DFT results

Formula, Theory, Remark, Zero-frequency dielectric constant
"amorphous Ge–Se–S (19 at.% Ge, 18 at.% Se and 63 at.% S)", DFT (r2SCAN), a learned potential made the glass, 6.13
amorphous Si₀.₅₁Al₀.₃₇Zr₀.₁₂Ox, DFT (r2SCAN), a learned potential made the glass, 6.60
"amorphous Hf-La-Zr-O-N (cation ratio Hf:La:Zr = 40:36:24, N/(N+O) = 0.25)", DFT (r2SCAN), a learned potential made the glass, 24.7
amorphous In₀.₇₃Zn₀.₁₈Zr₀.₀₉Ox, DFT (r2SCAN), a learned potential made the glass, 17.4